First-principles data

With ωB97M-V//r²SCAN+rVV10, we obtain for the ligand transfer F* + In(CH3)3 → CH3* + InF(CH3)2, which hands CH3 to a top La atom (originally bonded to 9 F) on (0001)-oriented LaF₃ surface (1.33 nm² cell) (remark: r2SCAN+rVV10 missed its lab check on barriers; no saddle was found) an activation barrier (from the adsorbed state) of 2.79 eV.
Calculations on one He atom captured by the Si monovacancy in orthorhombic nickel monosilicide (Pnma) (He next to 6 Ni and 4 Si, including the vacancy's formation, He taken from He gas, removed Si referred to the pure element) with RPBE on rescaled r²SCAN geometries (remark: not checked against measurements) yield a solution energy (without zero-point energy) of 3.09 eV and a solution energy (with zero-point energy from r2SCAN) of 3.17 eV.
With dielectric-dependent range-separated hybrid r²SCAN, we obtain for free-standing 2H-MoS₂ monolayer with an adsorbed Hf atom (remark: the same atoms are lower as another defect; such values missed their lab check) a transition level above valence band (0/-1) of 2.63 eV, a transition level below conduction band (0/-1) of 0.12 eV and a transition level relative to the vacuum level (0/-1) of -4.03 eV.
Calculations on NiAs-type rhodium monotelluride (r2SCAN structure) with PBEsol + Boltzmann transport with a constant mean free path (remark: not checked against measurements) yield a transverse orbital magnetoresistance Δρ/ρ (averaged over three axes, with field times mean free path at 100 T nm) of 1.7 %, a transverse orbital magnetoresistance Δρ/ρ (averaged over three axes, with field times mean free path at 1000 T nm) of 31 %, a longitudinal orbital magnetoresistance Δρ/ρ (averaged over three axes, with field times mean free path at 100 T nm) of 0.61 % and a longitudinal orbital magnetoresistance Δρ/ρ (averaged over three axes, with field times mean free path at 1000 T nm) of 11 %.
With DFT-HSE06, we obtain for orthorhombic TaFeP (Pnma) (r2SCAN structure, axes b < a < c) a mean Fermi velocity of 3.66 ×10⁵ m/s.
Calculations on the gas-phase dissociative electron attachment e⁻ + GaMe3(AsH3) → GaMe2(AsH3)⁻ + CH3 with PBE0-D3(BJ)//ωB97X-D3(BJ) (remark: not checked against measurements) yield a thermochemical threshold energy at 0 K of 2.25 eV.
With r²SCAN with a full core hole, we obtain for the mean spectrum of 8 random O atoms in InGaZnO₄ with an amorphous structure (defect-free, quenched sample 1, 1 eV broadening, energy scale calibrated to ZnO's measured peak) (remark: such values missed their lab check; a learned potential made the glass) an onset of the O K-edge absorption (where the cross-section reaches 0.25 Mb) of 532.03 eV, a centroid of the O K-edge absorption (over 528 to 548 eV) of 538.51 eV and a peak energy of the O K-edge absorption (the only peak) of 533.9 eV.
With DFT-r2SCAN, we obtain for the fcc Ir(111) / 3.5 O atoms per nm² / fcc Ir(111) junction (listed from the bottom up, close-packed rows parallel, the two leads aligned) (remark: an idealized interface) a net Bader charge per area of the O of -2.9 e/nm².
Calculations on the asymmetric 38.8° grain boundary (-8 -11 10)/(16 -5 -2) (Σ95) in CsCl-type NiAl with PBEsol + Landauer transport (remark: the same calculation in r2SCAN missed its lab check on pure metals' clean boundaries; a form of nearly equal energy has another resistance) yield a specific resistance of 0.863 fΩ m², a mean electron reflection probability (incident from the (-8 -11 10) grain) of 49.1 %, a mean electron reflection probability (incident from the (16 -5 -2) grain) of 45.3 % and a Landauer conductance per area of 0.5474 ×10¹⁵ S/m².
With ωB97M-V//r²SCAN+rVV10, we obtain for benzene adsorbed on Si(100)-(2×1), with one OH and one H on each dimer, and every OH on the same side of the row (coverage 0.85 per nm², intact) (remark: not checked against measurements) an adsorption energy (negative if bound) of -0.44 eV.
With one-shot HSE06 on r²SCAN+rVV10 orbitals and geometries, we obtain for an unsupported 6-cation-layer Hf₀.₅Zr₀.₅O₂ (100) slab cleaved from the antipolar Pbca phase (indexed on a 10.0 × 5.2 × 5.1 Å cell, Hf and Zr in alternate planes, with 1 × (O replaced by 2 F) on each face per 27 Å² cell) (remark: not checked against measurements; the k-mesh can miss a band edge) an electron affinity (from the bulk band edge, mean of both faces) of 4.07 eV.
Calculations on gaseous FeI(CO)⁻ (anion of: carbonyliodoiron) with ωB97M-V//ωB97X-D3(BJ) (remark: spin-contaminated) yield a ground-state spin multiplicity of 3.
Calculations on an O atom (bonded to 1 In and 2 Ga; 2.70 Å from the defect) at an O vacancy holding one H (charge -1; as H on metal; the missing O was bonded to 2 In and 1 Zn; nearest metals Ga at 1.1 Å, Zn at 1.8 Å, Zn at 2.0 Å, In at 3.3 Å and Zn at 3.4 Å) in amorphous 3:1:1 indium-gallium-zinc oxide with HSE06 on r²SCAN geometries (remark: such values missed their lab check; a learned potential made the glass; it may ionize in a larger cell; metals trap two of the electrons, and in HSE06 such forms are almost never as stable as charge +1) yield a quadrupole coupling C_Q of ¹⁷O of 6.12 MHz.
With rev-vdW-DF2, we obtain for MoBr₂ on B-precovered Mo(110) (23.2 B/nm²) (1.12 nm² cell) a shortest bond from adsorbate Mo to surface B of 2.19 Å, a shortest bond from adsorbate Mo to surface Mo of 3.01 Å, a shortest bond from adsorbate Br to surface B of 2.08 Å and a longest Mo-Br bond length within the adsorbate of 2.78 Å.
Calculations on an O atom (bonded to 3 Ga; 3.87 Å from the defect) (the higher in coupling of 2 such) at an O vacancy holding two H (charge +2; as one H on metal and a hydroxyl; the missing O was bonded to 3 Ga; nearest metals Ga at 1.8 Å, Ga at 1.9 Å, Ga at 2.2 Å, Ga at 3.4 Å and Ga at 3.7 Å) in amorphous Ga-Zn oxide (Ga:Zn = 5:1) with DFT-r2SCAN (remark: such values missed their lab check; a learned potential made the glass) yield a quadrupole coupling C_Q of ¹⁷O of 5.98 MHz and a field-gradient asymmetry η of 0.37.
Calculations on randomly distributed Mo vacancies in tetragonal dimolybdenum nitride (I4₁/amd) (6.2 per 100 lattice sites, or 9% of the Mo sites) with DFT-PBEsol (remark: the perfect host distorts too; even the perfect host changes shape in PBEsol, so it may not keep this structure) yield a density of states at the Fermi level of 0.49 states/(eV atom).